Calculated properties

Al2CaNi3 (space group Cmmm, #65), (221)-oriented surface, no spin
functional: r2SCAN
WF: 3.75 eV